Calculated properties

1. LaScMgZn (P4mm): r2SCAN electric field gradient Vzz at Zn -1.03 ×10²¹ V/m², electric field gradient asymmetry η at the zinc nucleus 0.00, abs(CQ) for Zn 3.05 MHz, Zn NQR frequency ν_NQR (highest line) 0.915 MHz
2. LaCuGa2Al (I-4m2): r2SCAN electric field gradient Vzz at Al -1.59 ×10²¹ V/m², electric field gradient asymmetry η at the aluminum nucleus 0.00, abs(CQ) for Al 5.63 MHz, Al NQR frequency ν_NQR (highest line) 1.69 MHz
3. chalcopyrite MgSnAs2: r²SCAN+rVV10 electric field gradient Vzz at Mg 0.31 ×10²¹ V/m², electric field gradient asymmetry η at the magnesium nucleus 0.00, abs(CQ) for Mg 1.50 MHz, Mg NQR frequency ν_NQR (highest line) 0.450 MHz, electric field gradient Vzz at Sn 0.38 ×10²¹ V/m², electric field gradient asymmetry η at the tin nucleus 0.00
4. BaAu11Zn (C2/m): r2SCAN electric field gradient Vzz at Ba -0.71 ×10²¹ V/m², electric field gradient asymmetry η at the barium nucleus 0.76, abs(CQ) for Ba 4.03 MHz, Ba NQR frequency ν_NQR (highest line) 2.20 MHz, electric field gradient Vzz at Zn -7.03 ×10²¹ V/m², electric field gradient asymmetry η at the zinc nucleus 0.38
5. Hf2Mn2Ga (P4/mbm): r2SCAN electric field gradient Vzz at Hf -14.8 ×10²¹ V/m², electric field gradient asymmetry η at the hafnium nucleus 0.60, abs(CQ) for Hf 1205 MHz, Hf NQR frequency ν_NQR (highest line) 248 MHz, electric field gradient Vzz at Mn 1.77 ×10²¹ V/m², electric field gradient asymmetry η at the manganese nucleus 0.31
6. Sr2Pt4Sn3Si (P-4m2): r2SCAN electric field gradient Vzz at Sr 0.55 ×10²¹ V/m², electric field gradient asymmetry η at the strontium nucleus 0.07, abs(CQ) for Sr 4.05 MHz, Sr NQR frequency ν_NQR (highest line) 0.676 MHz, electric field gradient Vzz at Si -2.18 ×10²¹ V/m², electric field gradient asymmetry η at the silicon nucleus 0.00
7. Rb2ZnBiH (P21/m): r²SCAN+rVV10 electric field gradient Vzz at Zn 14.7 ×10²¹ V/m², electric field gradient asymmetry η at the zinc nucleus 0.16, abs(CQ) for Zn 43.3 MHz, Zn NQR frequency ν_NQR (highest line) 12.9 MHz, electric field gradient Vzz at Bi 28.3 ×10²¹ V/m², electric field gradient asymmetry η at the bismuth nucleus 0.51
8. CaPdAu2Ga4 (R-3m): r2SCAN electric field gradient Vzz at Ca -0.80 ×10²¹ V/m², electric field gradient asymmetry η at the calcium nucleus 0.00, abs(CQ) for Ca 0.788 MHz, Ca NQR frequency ν_NQR (highest line) 0.169 MHz, electric field gradient Vzz at Pd 1.67 ×10²¹ V/m², electric field gradient asymmetry η at the palladium nucleus 0.00
9. Na2CaMnAl2(PO4)2(OH)2F4 (P-1): r²SCAN+U electric field gradient Vzz at Na 1.03 ×10²¹ V/m², electric field gradient asymmetry η at the sodium nucleus 0.15, abs(CQ) for Na 2.59 MHz, Na NQR frequency ν_NQR (highest line) 1.30 MHz, electric field gradient Vzz at Ca 2.11 ×10²¹ V/m², electric field gradient asymmetry η at the calcium nucleus 0.89
10. CaLa2MgCo (P4/mmm): r2SCAN electric field gradient Vzz at Co -10.7 ×10²¹ V/m², electric field gradient asymmetry η at the cobalt nucleus 0.00, abs(CQ) for Co 109 MHz, Co NQR frequency ν_NQR (highest line) 23.3 MHz
11. YMg2MnH8 (P-3m1): r2SCAN electric field gradient Vzz at Y -16.9 ×10²¹ V/m², electric field gradient asymmetry η at the yttrium nucleus 0.00, electric field gradient Vzz at Mg 0.46 ×10²¹ V/m², electric field gradient asymmetry η at the magnesium nucleus 0.00, abs(CQ) for Mg 2.19 MHz, Mg NQR frequency ν_NQR (highest line) 0.658 MHz
12. TlTaTeO6 (P312): r2SCAN electric field gradient Vzz at Tl -6.93 ×10²¹ V/m², electric field gradient asymmetry η at the thallium nucleus 0.00, electric field gradient Vzz at Ta 12.5 ×10²¹ V/m², electric field gradient asymmetry η at the tantalum nucleus 0.00, abs(CQ) for Ta 958 MHz, Ta NQR frequency ν_NQR (highest line) 205 MHz
13. V3Pd2Pt3 (Immm): r2SCAN electric field gradient Vzz at Pd -2.88 ×10²¹ V/m², electric field gradient asymmetry η at the palladium nucleus 0.71, abs(CQ) for Pd 46.0 MHz, Pd NQR frequency ν_NQR (highest line) 12.8 MHz
14. Nb4C2SbAs (P-6m2): r2SCAN electric field gradient Vzz at As -4.02 ×10²¹ V/m², electric field gradient asymmetry η at the arsenic nucleus 0.00, abs(CQ) for As 30.3 MHz, As NQR frequency ν_NQR (highest line) 15.1 MHz
15. SrAg2 (P6/mmm): r2SCAN electric field gradient Vzz at Sr -0.72 ×10²¹ V/m², electric field gradient asymmetry η at the strontium nucleus 0.00, abs(CQ) for Sr 5.31 MHz, Sr NQR frequency ν_NQR (highest line) 0.885 MHz, electric field gradient Vzz at Ag 8.26 ×10²¹ V/m², electric field gradient asymmetry η at the silver nucleus 0.00
16. BaCa(CO3)2 (P21/m): r2SCAN electric field gradient Vzz at Ba 5.34 ×10²¹ V/m², electric field gradient asymmetry η at the barium nucleus 0.84, abs(CQ) for Ba 30.5 MHz, Ba NQR frequency ν_NQR (highest line) 16.9 MHz, electric field gradient Vzz at Ca 1.00 ×10²¹ V/m², electric field gradient asymmetry η at the calcium nucleus 0.34
17. Na2RuH2F8 (C2/m): r2SCAN electric field gradient Vzz at Na 0.33 ×10²¹ V/m², electric field gradient asymmetry η at the sodium nucleus 0.93, abs(CQ) for Na 0.818 MHz, Na NQR frequency ν_NQR (highest line) 0.464 MHz, electric field gradient Vzz at Ru 22.5 ×10²¹ V/m², electric field gradient asymmetry η at the ruthenium nucleus 0.41
18. TaSeBr (C2/m): r²SCAN+rVV10 electric field gradient Vzz at Ta -7.82 ×10²¹ V/m², electric field gradient asymmetry η at the tantalum nucleus 0.01, abs(CQ) for Ta 600 MHz, Ta NQR frequency ν_NQR (highest line) 128 MHz, electric field gradient Vzz at Se 2.97 ×10²¹ V/m², electric field gradient asymmetry η at the selenium nucleus 0.29
19. Ba4NiGa3 (Pmm2): r2SCAN electric field gradient Vzz at Ni 2.80 ×10²¹ V/m², electric field gradient asymmetry η at the nickel nucleus 0.38, abs(CQ) for Ni 11.0 MHz, Ni NQR frequency ν_NQR (highest line) 5.61 MHz
20. ScMgGaAl (Pmmm): r2SCAN electric field gradient Vzz at Al -2.26 ×10²¹ V/m², electric field gradient asymmetry η at the aluminum nucleus 0.84, abs(CQ) for Al 8.01 MHz, Al NQR frequency ν_NQR (highest line) 2.18 MHz
21. PdPt3S4 (P42/m): r2SCAN electric field gradient Vzz at S -5.07 ×10²¹ V/m², electric field gradient asymmetry η at the sulfur nucleus 0.09, abs(CQ) for S 8.50 MHz, S NQR frequency ν_NQR (highest line) 4.26 MHz
22. ZrTiCS (P63mc): r2SCAN electric field gradient Vzz at Zr 0.67 ×10²¹ V/m², electric field gradient asymmetry η at the zirconium nucleus 0.00, abs(CQ) for Zr 2.84 MHz, Zr NQR frequency ν_NQR (highest line) 0.852 MHz, electric field gradient Vzz at Ti 0.39 ×10²¹ V/m², electric field gradient asymmetry η at the titanium nucleus 0.00
23. SrLaAsO (Pmc21): r²SCAN+rVV10 electric field gradient Vzz at Sr 10.0 ×10²¹ V/m², electric field gradient asymmetry η at the strontium nucleus 0.91, abs(CQ) for Sr 74.1 MHz, Sr NQR frequency ν_NQR (highest line) 11.5 MHz, electric field gradient Vzz at La -25.0 ×10²¹ V/m², electric field gradient asymmetry η at the lanthanum nucleus 0.05
24. cubic Gd2O3: r2SCAN electric field gradient Vzz at O 1.22 ×10²¹ V/m², electric field gradient asymmetry η at the oxygen nucleus 0.66, abs(CQ) for O 0.758 MHz, O NQR frequency ν_NQR (highest line) 0.212 MHz